Simulation summary

- gaseous GeMe3(dmae), name: (2-dimethylaminoethoxy)trimethylgermane: G0W0@ωB97X-D3(BJ)//ωB97X-D3(BJ) (remark: not checked against measurements) negative of the energy of occupied level 23 relative to vacuum, counted from the highest, degenerate levels grouped 30.0 eV